When Pca2₁ HfO2 with 3.12% Ca on cation sites, compensated by vacancies on 1.56% of O sites (epitaxial constraint: polar phase (001), biaxial strain -1%, orientation of lowest energy for this phase, 1 SQS, Hf31CaO63) is calculated with HSE06 on r2SCAN+rVV10 geometries (remark: not checked against measurements), the calculated band gap Eg (counting any defect levels) is 5.23 eV.
When the reaction OH* + AcOH → OAc* + H2O (AcOH = acetic acid) on OH-covered Cu2O(100) (5.6 bridging OH per nm²), a model for native Cu oxide (1.43 nm² surface unit cell, gas-phase pressure of 10 Pa) is calculated with transition-state theory on HSE06-D3(BJ)//r2SCAN+rVV10 (remark: not checked against measurements), the log10 of the first-order rate constant for desorption of the gaseous product in s⁻¹ at 250 °C is 12.8.
We ran r2SCAN on the P21/c phase of HfO2 (epitaxially strained to the (101) plane of the polar phase at +1% biaxial strain, in its own lowest-energy orientation) (remark: not checked against measurements; the monoclinic phase is strongly distorted; functionals disagree widely) and found that its direction-averaged clamped-strain static permittivity is 29.3, its static permittivity normal to the film (at fixed strain, with its long axis at about 45° to the film's normal, its twofold axis in the film's plane and the normal within its acute angle) is 22.4, its smallest principal value of εr^S (static) is 17.5, its intermediate principal value of the clamped static dielectric tensor is 27.3 and its largest principal static dielectric constant at fixed strain is 43.2.
When a shorted capacitor of polar (Pca21) Hf0.5Zr0.5O2 (001) between W(110) electrodes (8 cation planes thick, ordered alloy, bcc W strained to fit the film, abrupt single-domain model, polarization counted from cubic fluorite, with 1/2 N added for each outermost cation at its top interface, polarized away from the top interface) is calculated with HSE06 band edges on the r2SCAN+rVV10 line-up (remark: this method missed its lab check), the EC − EF at the interface that the polarisation points away from is 2.23 eV, the electron Schottky barrier height with polarization pointing toward the interface is 2.34 eV, the hole SBH at the interface on the tail side of the polarization vector is 3.55 eV and the Φp (P pointing toward the interface) is 3.44 eV.